Computed values

r2SCAN gives RbReF₈ (space group P4/nmm, tetragonal) an electron mass (along c) of 4.6 m_e.
r2SCAN+rVV10 predicts that BiPS₄ (space group Ibca, orthorhombic) has an electron mass (along b) of 0.30 m_e, an electron mass (along a) of 0.50 m_e and an electron mass (along c) of 1.2 m_e.
r2SCAN+rVV10 gives C3H5AgOS2 (space group P21/c) an electron mass (along b) of 1.1 m_e and an electron mass (along c) of 2.8 m_e.
r2SCAN+rVV10 predicts that C₁₈H₂₈CoN₆O₁₂ (space group P-1, triclinic) has an electron mass (at 3° from [110]) of 8.2 m_e and an electron mass (at 14° from [1−10]) of 12 m_e.
r2SCAN gives Ti2O(AsO4)2·H2O (space group C2) an electron mass (at 14° from c) of 6.2 m_e, an electron mass (at 14° from the normal to the bc plane) of 8.8 m_e and an electron mass (along b) of 12 m_e.
r2SCAN predicts that tetragonal Na3PS4 (space group P-421c) has an electron mass (in the ab plane) of 0.66 m_e and an electron mass (along c) of 0.63 m_e.
r2SCAN gives HfTi₂Ni₄Sb₄ (space group I-42m, tetragonal) an electron mass (in the ab plane) of 2.1 m_e and an electron mass (along c) of 0.65 m_e.
r2SCAN+rVV10 predicts that LaPuBr₅ (space group P2₁/m, monoclinic) has an electron mass (along b) of 1.1 m_e, an electron mass (along [10−1]) of 23 m_e and an electron mass (at 28° from a) of 43 m_e.
r2SCAN+rVV10 gives Ca3GdSb3 (space group Cc) an electron mass (along b) of 0.89 m_e, an electron mass (at 8° from a) of 0.97 m_e and an electron mass (at 8° from the normal to the ab plane) of 1.7 m_e.
r2SCAN+rVV10 predicts that C10H10Br2N6O2Zn (space group P21/m) has an electron mass (along b) of 2.1 m_e and an electron mass (along c) of 2.2 m_e.
r2SCAN+rVV10 gives RbKNpBr₆ (space group P-31c, trigonal) an electron mass (along c) of 31 m_e.
r2SCAN+rVV10 predicts that ZnGaAlTe₄ (space group I-4, tetragonal) has an electron mass (in the ab plane) of 0.39 m_e and an electron mass (along c) of 0.47 m_e.